First-principles data

MnFe2Pt3Ni6 in Pmm2, +3.6% biaxial strain in the (100) plane, other dimensions held by LAK => net magnetic moment μ 1.36 Bohr magnetons per atom
chromium oxybromide, 2D form, +1.5% biaxial strain in its plane by optB86b-vdW => net magnetic moment μ 1.00 Bohr magnetons per atom
Mg<sub>2</sub>Co<sub>3</sub>O<sub>5</sub> in I-4m2, No. 119 by TPSS => net magnetic moment μ 0.79 Bohr magnetons per atom
MgCo<sub>2</sub>Zn<sub>7</sub>O<sub>10</sub> in P3m1, No. 156 by PBE+U => net magnetic moment μ 0.30 Bohr magnetons per atom
Co<sub>4</sub>Fe<sub>2</sub>InGe in P4/nmm, No. 129 by PBE => net magnetic moment μ 1.36 Bohr magnetons per atom
HfVTi2O8 in Cmm2 by PBEsol => net magnetic moment μ 0.08 Bohr magnetons per atom
Mn<sub>2</sub>SbPb in P-6m2, No. 187, +2% biaxial strain in the (0001) plane by MS2 => net magnetic moment μ 1.73 Bohr magnetons per atom
LaCrO3 in Pnma by PBE+U => net magnetic moment μ 0.00 Bohr magnetons per atom